According to PBE0-D3(BJ), the gas-phase reaction NiCl2(NH3) → NiCl2 + NH3 (remark: this method missed its lab check) has a bond dissociation enthalpy at 298 K of 117.9 kJ/mol and a reaction entropy at 298 K and 1 bar of 120 J/(mol K).
According to r²SCAN-D4//PBE0-D3(BJ), the gas-phase reaction TiCl3(dmp) → TiCl3 + dmp (dmp: 3-dimethylaminopropyl) (remark: not checked against measurements) has a bond dissociation enthalpy at 298 K of 270.2 kJ/mol.
According to CCSD(T)//PBE0-D3(BJ), the gas-phase reaction PH2(iPr) → PH2 + iPr has a bond dissociation enthalpy at 298 K of 281.1 kJ/mol.
According to ωB97M(2)//PBE0-D3(BJ), the gas-phase reaction Ti(iBu)4 → Ti(iBu)3 + iBu has a bond dissociation enthalpy at 298 K of 257.5 kJ/mol.